formula, space group, system, method, theoretical VBM–CBM gap [eV], experiment
trigonal PtSeTe, "P3m1, no. 156", -, PW91, 0.0, -
monoclinic hafnium zirconium nitride HfZrN2, "C2/m, no. 12", -, LAK, 0.0, -
orthorhombic H2Mg2SiO5, "Imm2, no. 44", +2% biaxial strain in the (001) plane, PBEsol, 4.3, -
orthorhombic SnGeSe2, "Pmn2_1, no. 31", -, HSE06, 0.9, -
tetragonal BiOCl, P4/nmm, +2% uniaxial strain along [001], GW (G0W0@PBE), 3.6, "unstrained BiOCl (P4/nmm): band gap 3.46 eV (298 K, indirect, optical absorption)"
InGa2N2Sb, Imm2, -1% biaxial strain in the (001) plane, PBEsol, 0.0, -
monoclinic Al4As3Sb, "Cm, no. 8", "+4.5% biaxial strain in the (010) plane, other dimensions held", HSE06@PBE, 1.0, -
BeZnSeTe, Pmm2, +2.4% biaxial strain in the (100) plane, HSE06@PBE, 1.9, -
rhombohedral HfTa4C5 (tetratantalum hafnium pentacarbide), "R-3m, no. 166", -0.5% biaxial strain in the (0001) plane, PBE, 0.0, -
tetragonal HgZn2PBi, "P4mm, no. 99", -, PBE+D3(BJ), 0.0, -
tetragonal barium lead tungsten oxide Ba2PbWO6, "I4/m, no. 87", -, r2SCAN, 2.2, -
GaAl5Sb6, Pm, -, LDA, 0.8, -
rhombohedral yttrium indium nitride YInN2, "R-3m, no. 166", -, GW (G0W0@PBEsol), 2.4, -
cubic intermetallic Mg2PdIn, "F-43m, no. 216", -, r2SCAN+SOC, 0.0, -
rhombohedral SnSiO4, "R-3m, no. 166", -, HSE06@PBE, 3.5, -
tetragonal palladium selenide Pd4Se, "P-42_1c, no. 114", -1% biaxial strain in the (001) plane, LAK, 0.0, "unstrained Pd4Se (P-421c): band gap 0 eV (a metal, no gap)"